r²SCAN gives an O atom (bonded to 2 Ga and 1 Zn; 3.58 Å from the defect) at an O vacancy (charge +2; the missing O was bonded to 3 Ga; nearest metals Ga at 2.2 Å, Ga at 2.4 Å, Ga at 2.5 Å, Ga at 2.5 Å and Ga at 2.8 Å) in amorphous Ga-Zn mixed oxide with a molar Ga-to-Zn ratio of 5:1 (remark: not checked against measurements; a learned potential made the glass; includes a lasting rearrangement of the glass; without the cell's charged background, about 0.2 eV higher per unit of positive charge; with the core hole its sign may differ) an O 1s XPS binding energy shift (initial-state approximation) referenced to the mean of all O sites in the defect-free film of -0.25 eV and an initial-state O 1s core-level binding energy shift relative to the same atom in the defect-free structure of 0.07 eV.
r²SCAN gives N-substituted o-HfO2 (Pca2₁, polar) with N on 3.12% of anion sites and compensating vacancies on 1.56% of O sites ((111) film at +2% biaxial strain, Hf32O61N2 cell, uniform polarization reversal through the tetragonal structure) (remark: not checked against measurements; the tetragonal structure is distorted) a polarization reversal barrier of 46.2 meV per formula unit, an E_reversed − E_initial (dopants fixed in place) of -1.0 meV per formula unit and a switched charge density along c divided by two (Ps) of 43.2 μC/cm2.
G0W0@r²SCAN + r²SCAN relaxation energies predicts that Sb substituting for Zn in sphalerite (ZnS) (remark: a charge may not be stable; an unsure finite-size correction; the host's gap may be too narrow; not converged with the cell's size; not checked against measurements) has a (+3/+2) charge transition level above the VBM of 0.32 eV.
ωB97M-V//ωB97X-D3(BJ) predicts that the gas-phase dissociation LaCp2(SH)⁺ → LaCp(SH)⁺ + Cp (remark: not checked against measurements) has a ΔE of dissociation at 0 K of 1.70 eV.
PBEsol ΔSCF on r²SCAN+rVV10 geometries predicts that an F atom (bonded to 3 Pd of the surface; one of 2 alike) of reacted ClF3 (split into Cl (on Pd) and 3 × F (on Pd)) on clean Pd(111) (coverage 0.95 per nm²) (remark: its lab check passed, but had no case like this; other products may be lower) has a BE(F 1s) relative to the Fermi edge with single-line experimental calibration of 682.05 eV.
HSE06 on r²SCAN+rVV10 geometries predicts that γ-InSe (R3m) with Cl on 6.25% of the Se sites (1.1×10²¹ cm⁻³) (bulk layered crystal, periodic array of neutral dopants, site beside 3 In (in its layer's upper half, along z), at the undoped r2SCAN+rVV10 lattice, no spin-orbit coupling) (remark: not checked against measurements; the sampled k-points may miss some valleys) has an EF − E_CBM of the pure host at equal electron concentration with a homogeneous compensating background charge of 0.896 eV.
ωB97M-V/C-PCM//B3LYP-D4 predicts that the aqueous cleavage of the Si-Si bond of Si(OH)-Si at a corner of a ten-atom cage cut from silicon and capped with H, as on a (111) face (a cluster model of silicon) by HF with H3O⁺ (3 further explicit waters, etchant at 1 mol/L, its parts already together, an alternative to the lowest path found, associative path) (remark: this method missed its lab check) has a Gibbs energy of activation at 25 °C taken as the largest increase from the reactants or any preceding minimum of 131.1 kJ mol⁻¹.
RPBE//r²SCAN+rVV10 predicts that the removal of one surface atom as CF(g) on initially bare diamond(100), with symmetric dimers (2×1), after adsorbing 4.0 HF per nm² (1.01 nm² cell) (remark: not checked against measurements; an upper bound; its electronic state is in doubt; r2SCAN+rVV10's magnetism here may be an artefact) has a lowest-energy removal cost among the sites examined, any ligands taken off the surface of 7.87 eV.
RPBE on r²SCAN geometries gives Ga substituting for W in W2C (P-31m) (remark: not checked against measurements) a solution energy of Ga relative to bulk Ga and bulk W of 1.69 eV.
r²SCAN+rVV10 on rescaled rev-vdW-DF2 geometries gives outward C diffusion at the Si/Ti-terminated (131) facet of C54-TiSi2 (axes a < b < c, 1.4 C atoms/nm², from its most stable site 2.15 to 4.3 Å deep to that up to 2.15 Å deep) (remark: not checked against measurements) an overall activation barrier Ea (not ZPE-corrected) of 0.62 eV.
GGA-PBEsol predicts that a 3-atom Sb cluster on monolayer MoTe2 (lowest form found, unreacted with the surface) (remark: the same calculation in r2SCAN+rVV10 missed its lab check; a cluster changed between flat and heaped in this method) has an island binding energy per atom with respect to well-separated adatoms (> 0 if bound) of 1.64 eV, an adatom detachment energy (one atom, final state an isolated adatom) of 2.35 eV and an average energy per atom needed to remove all atoms of the cluster from the surface to vacuum as free atoms of 2.25 eV.
r²SCAN gives the O interstitial in NiSi (Pnma) (another low site, O next to 2 Si and 1 Ni, 1.32 Å from the nearest ideal Si site) (remark: rough, from a coarse k-mesh) a relaxation volume of 11.9 Å3.
r²SCAN+rVV10 predicts that a bilayer of GaSe-type Ga2SeTe (Se-Ga-Ga-Te from the bottom) on SnSe2 in AbC BaaB stacking (sites lettered from the bottom, anions in capitals, strained to a common lattice) (remark: not checked against measurements) has an energy relative to AbC AccA stacking of 1.98 meV per unit cell, a perpendicular distance between facing atomic planes of neighbouring layers of 3.178 Å, a Δφ (electrostatic potential in vacuum, above minus below) of 369.6 mV, an in-plane rigid-layer mode frequency of 14.0 cm^-1, an interlayer breathing mode of rigid layers of 24.0 cm^-1 and a net electron gain of the top layer from the bottom layer of -0.94 ×10¹² cm⁻².
r²SCAN+rVV10 gives the reaction Y(CH3COO)2* + CH3COOH(g) → Y(CH3COO)3* + H* (on O) at a top Y atom (originally bonded to 5 O) on bare bixbyite-type Y2O3(111) (1.94 nm² cell) (remark: not checked against measurements; a state may be metastable) a reaction energy for uptake of the ligand of -2.75 eV.
r²SCAN gives the Ta–vacancy pair moving on the Ti sublattice in alpha-Ti (path: the lowest for long-range travel) (remark: a rival form or path lies close; the same calculation in PBEsol missed its lab check) a pressure derivative of the migration barrier, dE_m/dP of -2.9 Å3, a strain derivative of the migration barrier for biaxial strain in the (001) plane (tensile positive) of 31 meV/%, a minimum strain derivative of the migration barrier over orientations, uniaxial stress along [100] (tensile strain positive) of -7 meV/% and a maximum strain derivative of the migration barrier over orientations, uniaxial stress along [100] (tensile strain positive) of 44 meV/%.
r²SCAN predicts that an O atom (bonded to 1 In, 1 Ga and 2 Zn; to 2 In, 1 Ga and 1 Zn without the defect; 3.13 Å from the defect) at an O vacancy (charge +2; the missing O was bonded to 1 In, 1 Ga and 1 Zn; nearest metals Zn at 1.8 Å, In at 2.3 Å, Ga at 2.5 Å, Ga at 3.5 Å and In at 4.0 Å) in a-InGaZnO4 at a low density of 5.24 g/cm³ (remark: such values missed their lab check; a learned potential made the glass; includes a lasting rearrangement of the glass) has an oxygen-17 quadrupolar coupling C_Q of -2.67 MHz and an EFG asymmetry parameter η of 0.13.
r²SCAN predicts that SnO2 (P42/mnm) with Pb on 2.08% of the Sn sites (5.7×10²⁰ cm⁻³) (periodic array of neutral dopants, at the undoped r2SCAN lattice, no spin-orbit coupling) (remark: the same calculation in HSE06 missed its lab check) has a calculated ΔEg on doping (host-like band edges) of -0.061 eV.
PBEsol ΔSCF on r²SCAN+rVV10 geometries gives an O atom (bonded to S) of intact adsorbed SO2 on Ru(0001)-(1×1)-H with H in all fcc hollows (coverage 0.99 per nm²) (remark: a bond of the surface opens) a BE(O 1s) relative to the Fermi edge with single-line experimental calibration of 530.21 eV.
r²SCAN predicts that an O atom (bonded to 1 In and 3 Zn; 2.96 Å from the defect) at an O vacancy holding one H (charge -1; as H on metal; the missing O was bonded to 1 In and 3 Zn; nearest metals Zn at 1.9 Å, Zn at 2.0 Å, Zn at 2.1 Å, In at 2.6 Å and Zn at 3.1 Å) in amorphous In-Zn mixed oxide with a molar In-to-Zn ratio of 1:5 (remark: such values missed their lab check; a learned potential made the glass; metals trap two of the electrons, and in HSE06 such forms are almost never as stable as charge +1) has an oxygen-17 quadrupolar coupling C_Q of 2.63 MHz and an EFG asymmetry parameter η of 0.27.
HSE06-D3(BJ)//r²SCAN+rVV10 gives the etch step (*O)Si(CH3)3 + HF(g) + NH3(g) → *OH + NH3(g) + SiF(CH3)3(g) (HF breaking the last Si-O back bond, with NH3 as the proton's relay) on α-cristobalite SiO2(101) with mixed OSiMe3/OH termination (2.4 and 2.4 nm⁻², respectively) (1.63 nm² cell) (remark: not checked against measurements; a proton is already shared or passed in the adsorbed state) a coadsorption energy of the two molecules before reaction (negative = bound) of -1.42 eV.
HSE06 (partly with r²SCAN force constants) + T-matrix and Boltzmann transport predicts that vanadium substituting for Si in beta-Si3N4 (P6_3/m) (charge +1, no free-carrier scattering, 1e20 defects/cm³, 300 K, relaxation-time approximation) (remark: the same calculation in r2SCAN missed its lab check on dopants that give free carriers; the defect's scattering is probably a little low; this method makes the pure crystal's conductivity far too high) has a cut-off frequency below which phonon modes account for 50% of the lattice heat conduction of 3.8 THz and a MFP below which phonons contribute 50% of the lattice thermal conductivity of 350 nm.
r²SCAN on r²SCAN+rVV10 geometries predicts that intact adsorbed Hf(NEtMe)4 on clean TiN(100) slab (coverage 0.56 per nm²) has a Φ (with adsorbate) of 2.38 eV.
RPBE//rev-vdW-DF2 predicts that SiH4* → SiH3* + H* over Si-terminated tetragonal WSi2(112) in the presence of 4.0 N(CH3)2 per nm² (1.24 nm² cell) (remark: it binds differently on the clean surface) has a TS energy shift, covered minus clean surface, gas-referenced of 0.80 eV.
LAK on r²SCAN geometries predicts that an O atom (bonded to 1 In and 2 Ga; 3.82 Å from the defect) at an O vacancy (charge 0; the missing O was bonded to 1 In and 2 Ga; nearest metals In at 1.7 Å, Ga at 1.8 Å, Ga at 2.6 Å, Ga at 3.1 Å and In at 3.8 Å) in amorphous In-Ga-Zn oxide (In:Ga:Zn = 3:2:1) (remark: such values missed their lab check; a learned potential made the glass) has an oxygen-17 quadrupolar coupling C_Q of 5.64 MHz.
HISS predicts that the complex formed by Si on the C site and the O interstitial in 4H-SiC (P6_3mc) (on the hexagonal site of C, net spin 0 μB at charge +2 and 1 μB at charge +1, in a metastable form at charge +1) (remark: one charge is never the lowest (negative U); the carrier changes its orbital on the way; such barriers missed their lab check, and real ones can be far lower) has a classical activation energy for hole capture at charge +1, from the CC diagram of 0.16 eV and a hole capture barrier from Marcus theory (initial charge state +1) of 0.12 eV.
LAK on r²SCAN geometries gives a Ga atom (bonded to 4 O; 3.16 Å from the defect) at an O vacancy (charge 0; the missing O was bonded to 1 Ga and 3 Zn; nearest metals Zn at 1.6 Å, Ga at 1.6 Å, Zn at 2.4 Å, Zn at 2.4 Å and Ga at 3.2 Å) in amorphous Ga-Zn mixed oxide with a molar Ga-to-Zn ratio of 1:5 (remark: such values missed their lab check; a learned potential made the glass) a ⁷¹Ga C_Q of 15.0 MHz.
DD-r²SCAN predicts that the complex formed by O substituting for As and Sn substituting for Ga in cubic GaAs (in its lowest form at each charge) has an Ω_rel at q = 0 of -10.6 Å3, a strain derivative of the formation energy in charge state 0 under tensile biaxial strain in the (001) plane of 57 meV/%, a dE_f/dε for uniaxial stress ∥ [110] (ε > 0 in tension, q = 0, min. over orientations) of -25 meV/% and a highest slope of formation energy vs. tensile strain among defect orientations, uniaxial stress along [110], charge 0 of 81 meV/%.
r²SCAN predicts that layered hexagonal Al0.67Sc0.33N alloyed with Zn and Si (4.17% and 4.17% of the cation sublattice, respectively), flat layers imposed (stress-free, one quasi-random Al28Sc16Si2Zn2N48 cell) (remark: not checked against measurements) has a cell parameter a of 3.435 Å and a unit-cell parameter c of 4.290 Å.
DD-PBE0 on HSE06 geometries predicts that Se substituting for O in baddeleyite (ZrO2) (charge +3, spin 1/2, on the O site with 3 Zr at a mean 2.09 Å, about C1 symmetry, nucleus: Zr with 6 O at 2.03 to 2.33 Å and 1 Se at 2.98 Å, 2.98 Å from the atom with the most spin) (remark: this charge is never the stable one) has a ⁹¹Zr nuclear quadrupole coupling constant (NQCC) of -55.3 MHz and an atomic spin population (Voronoi partitioning) of 0.046 electrons.
r²SCAN molecular dynamics gives one impact of a neutral 50 eV Ar atom on aminated monoclinic HfO2(001), with 3.8 bridging NH2 and 3.8 bridging OH per nm², after adding 3.8 HF per nm² (incident along the normal, on a line that passes 0.12 Å from F 0.3 Å above the top and 1.94 Å from Hf 0.8 Å below the top, slab at 0 K, depths below the host's highest atom, negative above it) (remark: the total energy wasn't well conserved; one trajectory, not a mean) a potential energy gained by the system at time 30 fs of 21.69 eV, a potential energy gained by the system at time 61.1 fs of 27.95 eV, a potential energy gained by the system at time 97.1 fs of 28.91 eV, a potential energy gained by the system at time 110.6 fs of 25.00 eV, a potential energy gained by the system at time 124.1 fs of 24.55 eV and a potential energy gained by the system at time 151.1 fs of 20.04 eV.
HSE06-D3(BJ)//r²SCAN+rVV10 gives the reaction Hf(OiPr)* + F* + iPrOH(g) → Hf(OiPr)2* + HF(g) at a top Hf atom (originally bonded to 6 F; already out on the surface, 6.3 Å from its lattice site) on fluorinated monoclinic HfO2(-111), with 18.3 F per nm² (in a rebuilt form of the surface, 1.31 nm² cell) (remark: not checked against measurements; a state may be metastable; includes a rearrangement of the surface; the surface has many rebuilt forms, and lower ones may exist; the surface is metastable, as it has a lower form) a reaction energy for uptake of the ligand of -0.30 eV.
rev-vdW-DF2 predicts that solid Ca(C9H18N)2(tmeda) (C9H18N has SMILES CC1(C)CCCC(C)(C)[N-]1) (molecular crystal, space group C2/c, 2 formula units per primitive cell) has a mean distance between bonded calcium and nitrogen atoms of 2.461 Å, a shortest intermolecular hydrogen–hydrogen contact distance of 2.23 Å, a shortest intermolecular C···H distance of 2.83 Å and a shortest intermolecular carbon–carbon contact distance of 3.84 Å.